Computed values

DFT (r2SCAN) run on triclinic BiInO8Ta2 [No. 2] finished: calculated band gap = 3.61 eV
hybrid DFT (HSE06) run on orthorhombic AsSc4Te3 [No. 65] finished: calculated band gap = 0.00 eV
DFT-PBEsol run on orthorhombic CNRuTi [No. 38] finished: calculated band gap = 0.00 eV
hybrid DFT (HSE06) run on orthorhombic NbSi4Ti2W [No. 25] finished: calculated band gap = 0.00 eV
GLLB-SC run on MgAgAs-type GePtTi, (001) biaxial strain, ε = +0.8% finished: calculated band gap = 1.37 eV
r²SCAN-L run on hexagonal C2GaGeV4 [No. 187] finished: calculated band gap = 0.00 eV
evGW@r²SCAN run on trigonal Al3BaGaO8Sr [No. 143] finished: calculated band gap = 7.21 eV
PBEsol+D3 run on zinc-blende GaAs [F-43m], +2% biaxial strain in the (110) plane finished: calculated band gap = 0.16 eV [experimental value: unstrained GaAs (F-43m): band gap = 1.4 eV (300 K)]
PBEsol+U run on orthorhombic MgO4Y2 [No. 63] finished: calculated band gap = 3.23 eV
HSE12 run on rhombohedral S7SeSn3Zr [No. 160], with the lattice vectors of TiSn3S7Se finished: calculated band gap = 1.61 eV
B3PW91 run on MgZn2Hg3S5Se [Cm] finished: calculated band gap = 1.67 eV
hybrid DFT (HSE06) run on tetragonal BMn2 [No. 140], under 8 GPa pressure finished: calculated band gap = 0.00 eV [experimental value: BMn2 (phase not stated) at ambient pressure: band gap = 0 eV (a metal, no gap)]
MS2 run on hexagonal B6MoV2 [No. 191] finished: calculated band gap = 0.00 eV
WC run on rhombohedral Cd3HgS2Se2 [No. 160], strained +3.38% in shear between [0001] and [11-20] finished: calculated band gap = 0.00 eV
PBE0-1/3 run on Rh2O3(II)-type In2O3 finished: calculated band gap = 4.11 eV [experimental value: In2O3 (cubic, Ia-3): band gap = 2.8 eV]
DFT-PBEsol run on SrSn5 [P6/mmm], on the lattice of SrIn5 finished: calculated band gap = 0.00 eV